At the PBE level, the (001) facet of iridium monosilicide (IrSi) (P2$_{1}$3) (4.7 Å thick layer) shows a CBM depth below vacuum of 4.7 eV.
At the PBE level, β-TaNO (001) (P2$_{1}$/c) (7.7 Å thick layer) shows a CBM depth below vacuum of 5.0 eV.
At the r2SCAN+rVV10 level, CsLuS$_{2}$ (11$\bar{2}$0) (R$\bar{3}$m) (7.9 Å thick layer) shows a CBM depth below vacuum of 1.6 eV.
At the PBE+D3 level, the (11$\bar{2}$0) facet of magnesium germanium nitride (MgGeN$_{2}$) (P3m1) (6.4 Å thick layer) shows a CBM depth below vacuum of 3.9 eV.
At the AM05 level, the (10-10) surface of Al5GaAs6 (P31m) (18.2 Å film) shows a CBM depth below vacuum of 3.8 eV.
According to HSE06@PBE, the (001) facet of carbon (C) (Ia$\bar{3}$) (H-passivated thin film, t = 8.9 Å) has a CBM depth below vacuum of 0.8 eV.
According to PW91, ordered Mg$_{0.5}$Zn$_{0.5}$O (11$\bar{2}$0) (P3m1) (6.6 Å thick layer) has a CBM depth below vacuum of 3.5 eV.
According to PBEsol, a (110) film of AlN (about 9 Å thick, with Ga for the outermost Al) has a CBM depth below vacuum of 4.2 eV.
According to r2SCAN+rVV10, In$_{3}$NP$_{2}$ (11$\bar{2}$0) (P3m1) (7.9 Å thick layer) has a CBM depth below vacuum of 4.5 eV.
At the PBEsol level, the (110) surface of Li2ClF (P4/mmm) (21.2 Å film) shows a CBM depth below vacuum of 1.2 eV.
At the HSE06@PBE level, a sheet of r-BN (R3m) (3 layers) (remark: doubtful) shows a CBM depth below vacuum of 0.8 eV. Experimentally, BN (cubic, F-43m) has an electron affinity of -0.3 eV.
According to PBEsol, zinc-blende Sn$_{0.5}$Ge$_{0.5}$ (110) (H-passivated thin film, t = 4.4 Å) has a CBM depth below vacuum of 3.5 eV.